DFT-r2SCAN run on Ga2InAs3 (space group Cmc21) finished: lowest optical phonon at the zone centre (negative if imaginary) = 42.92 cm⁻¹, mean lattice thermal conductivity at 300 K = 17.61 W/(m K), mean lattice thermal conductivity at 300 K with a single isotope of each element = 17.73 W/(m K)
DFT-PBEsol run on Ag3AsSe4 (space group P-43m), -1.6% biaxial strain in the (111) plane (remark: without LO-TO splitting) finished: highest zone-center phonon = 226 cm⁻¹
WC run on layered antiperovskite Li7O2Br3 finished: computed smallest direct gap = 4.759 eV
MACE-MPA-0 (machine-learned potential) run on L12 CdPt3, at the lattice parameters of Pt3Ag finished: lowest optical phonon at the zone centre (negative if imaginary) = 103.1 cm⁻¹
DFT (LDA) run on AlBN2 (space group R3m), -0.8% uniaxial strain along [0001] finished: computed smallest direct gap = 4.002 eV
PET-MAD-S 1.6 (machine-learned potential) run on Al4In2N3As3 (space group P3m1) (remark: without LO-TO splitting) finished: highest zone-center phonon = 745 cm⁻¹
SevenNet-0 (machine-learned potential) run on InAgSe2O8 (space group C2/m) finished: shear modulus (Hill average) = 14.76 GPa, Young's modulus (Hill average) = 37.83 GPa, Poisson's ratio (Hill average) = 0.281, longitudinal speed of sound in a polycrystal = 3.304 km/s, transverse speed of sound in a polycrystal = 1.823 km/s, elastic Debye temperature = 240.8 K
r2SCAN-L run on CuBaP (space group P63/mmc) finished: volume = 23.3 Å³ per atom
DFT-PBEsol run on ordered ZnGe0.5Si0.5N2 (space group Pm) (remark: doubtful) finished: mean electronic relative permittivity = 6.398, long-wavelength refractive index (mean over directions) = 2.530
DFT-PBEsol run on Zn2MgO3 (space group I4/mmm), (001) in-plane biaxial strain of +1.6% finished: volume = 9.8 Å³ per atom
DFT-HSE06 run on ordered Cd0.6Zn0.4S0.2Te0.8 (space group Cm) finished: volume = 30.5 Å³ per atom
DFT-PBEsol run on fluorite CeO2, +3% shear deformation between [001] and [110] finished: static dielectric constant = 28.1; vs lab value: unstrained CeO2 (Fm-3m): static permittivity 21.2 (293 K, at 0.5 to 1.5 MHz)